Simulation summary

optB88-vdW//r2SCAN+rVV10 gives an inhibitor layer of butyltrihydroxysilane (bound by Si(nBu)(OH)3 + OH* → SiC4H11O3* + H2O) on amorphous Al2O3 with 7.2 OH per nm² (1.11 nm² cell) (remark: r2SCAN+rVV10 missed its lab check on layers' densities and losses; one patch of a glass that a learned potential made; sensitive to the site; the slab has a lower form) a saturation coverage (until sites run out or further molecules gain over 1.2 eV less than the first) of 3.6 molecules per nm².
r2SCAN+rVV10 gives an inhibitor layer of ethanol (bound by EtOH + OH* → C2H5O* + H2O) on amorphous Ta2O5 with 4.7 OH/nm² (1.27 nm² supercell) (remark: this method missed its lab check on layers' densities and losses; one patch of a glass that a learned potential made; the slab has a lower form) a saturation coverage (until sites run out or further molecules gain over 0.7 eV less than the first) of 4.7 molecules per nm².
optB88-vdW//r2SCAN+rVV10 predicts that an inhibitor layer of 1-octanethiol (bound by OctSH → C8H17S* + ½ H2) on bare Mo(110) surface (1.54 nm² supercell) (remark: r2SCAN+rVV10 missed its lab check on layers' densities and losses) has a saturation coverage (until sites run out or further molecules gain over 2.0 eV less than the first) of 5.9 molecules per nm².
rev-vdW-DF2//r2SCAN+rVV10 predicts that an inhibitor layer of butyltrihydroxysilane (bound by Si(nBu)(OH)3 + H* → SiC4H11O2* + H2O) on amorphous SiO2 with 4.1 OH per nm² (1.45 nm² cell) (remark: r2SCAN+rVV10 missed its lab check on layers' densities and losses; one patch of a glass that a learned potential made; the slab has a lower form) has a saturation coverage (until sites run out or further molecules gain over 0.5 eV less than the first) of 2.8 molecules per nm².
ωB97M-V//r2SCAN+rVV10 predicts that an inhibitor layer of pivalic acid (bound by tBuCOOH + OH* → C5H9O2* + H2O) on amorphous HfO2 with 6.7 OH/nm² (1.19 nm² supercell) (remark: r2SCAN+rVV10 missed its lab check on layers' densities and losses; one patch of a glass that a learned potential made) has a saturation coverage (until sites run out or further molecules gain over 1.0 eV less than the first) of 3.3 molecules per nm².
optB88-vdW//r2SCAN+rVV10 predicts that an inhibitor layer of diethyl disulfide (bound by Et2S2 → 2 C2H5S*) on bare W(110) surface (1.48 nm² supercell) (remark: r2SCAN+rVV10 missed its lab check on layers' densities and losses) has a saturation coverage (until sites run out or further molecules gain over 2.1 eV less than the first) of 2.7 molecules per nm².
ωB97M-V//r2SCAN+rVV10 gives an inhibitor layer of phenol (bound by phenol → C6H5O* + H*, opening a bond of the surface) on amorphous Si3N4 with 4.3 NH2 and 4.3 NH per nm² (1.16 nm² cell) (remark: r2SCAN+rVV10 missed its lab check on layers' densities and losses; one patch of a glass that a learned potential made; sensitive to the site; the slab has a lower form) a saturation coverage (until sites run out or further molecules gain over 0.6 eV less than the first) of 1.7 molecules per nm².
RPBE//r2SCAN+rVV10 predicts that an inhibitor layer of aniline (bound by aniline → C6H6N* + ½ H2) on bare Cu(100) surface (1.01 nm² supercell) (remark: r2SCAN+rVV10 missed its lab check on layers' densities and losses) has a saturation coverage (until sites run out or further molecules gain over 0.6 eV less than the first) of 3.9 molecules per nm².
optB88-vdW//r2SCAN+rVV10 gives an inhibitor layer of butanethiol (bound by BuSH + OH* → C4H9S* + H2O) on Cu2O(100) with 5.6 bridging OH per nm² (a model of copper's native oxide) (1.43 nm² cell) (remark: r2SCAN+rVV10 missed its lab check on layers' densities and losses) a saturation coverage (until sites run out or further molecules gain over 0.5 eV less than the first) of 5.6 molecules per nm².
r2SCAN+rVV10 gives an inhibitor layer of (dimethylamino)trimethylsilane (bound by SiMe3(NMe2) + H* → SiC3H9* + C2H7N) on W native oxide, modeled as a-WO3 with 4.1 OH/nm² (1.46 nm² supercell) (remark: this method missed its lab check on layers' densities and losses; one patch of a glass that a learned potential made; sensitive to the site) a saturation coverage (until sites run out or further molecules gain over 1.0 eV less than the first) of 2.7 molecules per nm².
rev-vdW-DF2//r2SCAN+rVV10 predicts that an inhibitor layer of trimethoxy(propyl)silane (bound by Si(nPr)(OMe)3 → SiC5H13O2* + CH3O*) on clean TiSi2(001) with the C54 structure (1.57 nm² supercell) (remark: r2SCAN+rVV10 missed its lab check on layers' densities and losses; sensitive to the site; the slab has a lower form) has a saturation coverage (until sites run out or further molecules gain over 0.5 eV less than the first) of 1.3 molecules per nm².
RPBE//r2SCAN+rVV10 gives an inhibitor layer of bis(dimethylamino)dimethylsilane (bound by SiMe2(NMe2)2 → SiC4H12N* + C2H6N*) on TiN(100) (clean surface) (1.78 nm² supercell) (remark: r2SCAN+rVV10 missed its lab check on layers' densities and losses) a saturation coverage (until sites run out or further molecules gain over 0.5 eV less than the first) of 1.1 molecules per nm².
rev-vdW-DF2//r2SCAN+rVV10 gives an inhibitor layer of trimethoxy(propyl)silane (bound by Si(nPr)(OMe)3 → SiC6H15O3* + ½ H2) on bare Pt(111) surface (1.67 nm² supercell) (remark: r2SCAN+rVV10 missed its lab check on layers' densities and losses) a saturation coverage (until sites run out or further molecules gain over 0.5 eV less than the first) of 1.8 molecules per nm².
rev-vdW-DF2//r2SCAN+rVV10 gives an inhibitor layer of acetic acid (bound by AcOH + H* → C2H3O2* + H2) on H-terminated Si(100)-(2×1), one H per surface dimer atom (1.18 nm² supercell) (remark: r2SCAN+rVV10 missed its lab check on layers' densities and losses; this layer may not form) a saturation coverage (until sites run out or further molecules gain over 0.5 eV less than the first) of 6.8 molecules per nm².
optB88-vdW//r2SCAN+rVV10 predicts that an inhibitor layer of butanal (bound by butanal → C4H8O*) on a-MoO3 with 4.1 OH/nm² (Mo native oxide model) (1.46 nm² supercell) (remark: r2SCAN+rVV10 missed its lab check on layers' densities and losses; one patch of a glass that a learned potential made; some protons have moved; this layer may not form) has a saturation coverage (until sites run out or further molecules gain over 0.5 eV less than the first) of 4.8 molecules per nm².
RPBE//r2SCAN+rVV10 predicts that an inhibitor layer of p-toluidine (bound by toluidine → C7H8N* + ½ H2) on bare Ru(0001) surface (1.57 nm² supercell) (remark: r2SCAN+rVV10 missed its lab check on layers' densities and losses) has a saturation coverage (until sites run out or further molecules gain over 2.0 eV less than the first) of 2.5 molecules per nm².
rev-vdW-DF2//r2SCAN+rVV10 gives an inhibitor layer of (dimethylamino)trimethylsilane (bound by SiMe3(NMe2) + H* → SiC3H9* + C2H7N) on hydroxylated m-ZrO2(-111) surface (4.5 bridging OH/nm²) (1.33 nm² supercell) (remark: r2SCAN+rVV10 missed its lab check on layers' densities and losses) a saturation coverage (until sites run out or further molecules gain over 0.5 eV less than the first) of 3.0 molecules per nm².